Formula, System, Method, Remark, Result
substitutional Mg at the Mo site 1.1 Å below the Si-terminated (112) surface of tetragonal MoSi2, structural relaxation displaces magnesium from the site, RPBE on rescaled rev-vdW-DF2 geometries, the same calculation in rev-vdW-DF2 missed its lab check on pure metals, formation energy of substitutional Mg on the Mo site (referenced to the elemental solids) 2.39 eV; segregation energy relative to the equivalent site 5.0 Å below the surface (negative if this site is favored) -0.53 eV
substitutional I at a top-layer Al site of the Al/Rh-terminated RhAl(110) surface, structural relaxation displaces iodine from the site, r2SCAN+rVV10 on rescaled rev-vdW-DF2 geometries, the same calculation in rev-vdW-DF2 missed its lab check on pure metals, "substitution energy ΔE_sub (I source: HI gas minus 0.5 H2, Al sink: solid Al) 0.55 eV; segregation energy relative to the equivalent site 4.3 Å below the surface (negative if this site is favored) -6.32 eV"
Cl substituting for one Rh atom at a depth of 2.2 Å in Rh(111), -, RPBE on rescaled rev-vdW-DF2 geometries, the same calculation in rev-vdW-DF2 missed its lab check on pure metals, "substitution energy ΔE_sub (Cl source: HCl gas minus 0.5 H2, Rh sink: solid Rh) 3.90 eV; segregation energy relative to the equivalent site 4.3 Å below the surface (negative if this site is favored) -0.07 eV"
substitutional H at the Ti site 1.0 Å below the Si-terminated C54-TiSi2(111) surface, "axes a < b < c, H sits at the side of the vacancy, whose formation is included", r2SCAN+rVV10 on rescaled rev-vdW-DF2 geometries, the same calculation in rev-vdW-DF2 missed its lab check on pure metals; the clean surface is partly reconstructed, "substitution energy (H taken from gaseous ½ H2, Ti returned to solid Ti) 2.53 eV; segregation energy relative to the equivalent site 4.7 Å below the surface (negative if this site is favored) -1.60 eV"
I substituting for one Ru atom 2.3 Å beneath the stepped Ru(10-15) surface, -, r2SCAN+rVV10 on rescaled rev-vdW-DF2 geometries, "the same calculation in rev-vdW-DF2 missed its lab check on pure metals; metastable, as a structure with a displaced host atom lies over 1 eV lower", "substitution energy ΔE_sub (I source: HI gas minus 0.5 H2, Ru sink: solid Ru) 3.53 eV; segregation energy relative to the equivalent site 3.9 Å below the surface (negative if this site is favored) -0.28 eV"
B in place of one Mo atom 0.7 Å below the Mo(111) surface, -, RPBE on rescaled rev-vdW-DF2 geometries, the same calculation in rev-vdW-DF2 missed its lab check on pure metals, E_form(B_Mo) with respect to BH3(g) − 3/2 H2(g) and solid Mo -0.32 eV; segregation energy relative to the equivalent site 5.2 Å below the surface (negative if this site is favored) -1.68 eV
In substituting for one Ir atom at a depth of 1.8 Å in Ir(100), -, RPBE on rescaled rev-vdW-DF2 geometries, "the same calculation in rev-vdW-DF2 missed its lab check on pure metals; the real surface reconstructs, unlike this one", E_form(In_Ir) with respect to InH3(g) − 3/2 H2(g) and solid Ir -0.84 eV; segregation energy relative to the equivalent site 3.8 Å below the surface (negative if this site is favored) 0.15 eV
Sb in place of one Si atom in the top plane of the Si-terminated NbSi2(10-12) surface, -, BEEF-vdW on rescaled rev-vdW-DF2 geometries, the same calculation in rev-vdW-DF2 missed its lab check on pure metals, E_form(Sb_Si) with respect to SbH3(g) − 3/2 H2(g) and solid Si -1.94 eV; segregation energy relative to the equivalent site 4.1 Å below the surface (negative if this site is favored) -2.06 eV